First-principles data

r2SCAN meta-GGA predicts that KAlP2O7 [P2_1/c] has a d_NN(P–O) of 1.49 angstrom, a d_NN(Al–O) of 1.85 angstrom and a d_NN(K–O) of 2.75 angstrom. r2SCAN meta-GGA gives Ba2VSe3F2 [Pnma] a bulk modulus divided by modulus of rigidity of 2.07, a longitudinal speed of sound of 3.68 km/s, a transverse acoustic velocity of 2.00 km/s, a mean sound speed of 2.23 km/s, a Debye temperature (Θ_D) of 227 K and a minimum lattice thermal conductivity κ_min of 0.50 W m-1 K-1. r2SCAN meta-GGA gives MnGaAm3S7 [P6_3] a computed energy gap including spin-orbit interaction of 0.00 eV. r²SCAN+U gives double perovskite Sr2FeIrO6 [P2_1/c] a formation energy from the elements of -2.16 eV atom⁻¹. r²SCAN+rVV10 shifted to the HSE06 gap gives C12H12CoS [C2] a refractive index in the long-wavelength limit of 1.98, a high-frequency dielectric constant of 3.92, a n(589 nm) of 2.32, a birefringence in the long-wavelength limit of 0.186, a 589 nm birefringence of 0.830 and an optical absorption edge at 1 μm⁻¹ (direct transitions only) of 2.26 eV. r2SCAN meta-GGA gives CaFeRuB2 [I-4m2] a local magnetic moment on Fe of 1.87 μB, a local magnetic moment on Ru of 0.14 μB and a local magnetic moment on B of -0.08 μB. r2SCAN meta-GGA predicts that TmRh3B2 [P6/mmm] has a bulk modulus of 231 GPa. r²SCAN+rVV10 gives BaAg2AsSe4 [I222] a Re(ε) at 633 nm of 7.3 and an imaginary part of the dielectric constant at a wavelength of 633 nm of 9.3.